DFT results

crystal	space group	system	functional	result
trigonal Ca₂SbCl	P3m1	-	PBE+D3	me* 0.35 m₀
alpha-germanium	-	N(Ge) center, 1 out of 32	DFT-LDA	near-Fermi-level density of states (DOS, window half-width ≈ 0.4 eV) 0.107 states/eV per atom
trigonal ordered Sc₀.₅Ga₀.₅N (112̄0) surface	P3m1	film 5.0 angstroms in thickness	r²SCAN	valence band maximum below the vacuum level 4.55 eV
monoclinic ordered Ge₀.₇₅Sn₀.₂₅ (010) surface	P2₁/m	film thickness: 8.2 Å, termination: H	vdW-DF2	E_vac − E_CBM 4.08 eV
rhombohedral TaHfCN	R3m	-	rSCAN	near-Fermi-level density of states (DOS, window half-width ≈ 0.4 eV) 0.276 states/eV per atom
triclinic Zn₆Se₃Te₂S	P1	-	PBE+D3(BJ)	me* 0.08 m₀
rhombohedral Sc₄Y₃N₇	R3m	C(N) center (site 4 of 7), C doping level: 4.76%	GGA-PBE	lattice constant a 3.323 Å; unit cell dimension c 56.92 Å; average nearest-neighbor distance at the 6-coordinate dopant site 2.379 Å; atomic volume change ΔΩ/Ω0 0.532 %
Pt3Au2Ag	Amm2	neutral B interstitial, 36-atom cell, from the pure elements	GGA-PBEsol	energy of formation -0.01 eV
trigonal NiCo₂Si₆ (101̄0) surface	P3̄m1	film 13.1 angstroms in thickness	GGA-PBE	work function Φ 4.84 eV
trigonal InAlGaP₃ (112̄0) surface	P3m1	film 4.0 angstroms in thickness	r2SCAN+D3(BJ)-ATM	valence band maximum below the vacuum level 5.91 eV
B2 AlIr (110) surface	-	film 8.5 angstroms in thickness	r²SCAN	work function Φ 5.16 eV
tetragonal AlGa₂PAs₂ (100) surface	I4̄m2	film 7.9 angstroms in thickness	HSE06@PBE	theoretical band-gap energy 1.75 eV